Calculated properties

[r²SCAN with HSE06 band edges] zinc-blende BeTe, tellurium vacancy (V(Te)) (remark: further charges may be stable): unpaired-spin count for q = +2 = 0.00, unpaired-spin count for q = +1 = 1, unpaired-spin count for q = 0 = 0.00, unpaired-spin count for q = -2 = 0.00